First-principles data

Cd4I5Br3 [Pm] by HSE06+D3 => E$_{mix}$ (ref. CdBr$_2$ and CdI$_2$, both R$\bar{3}$m) 6.048 meV/atom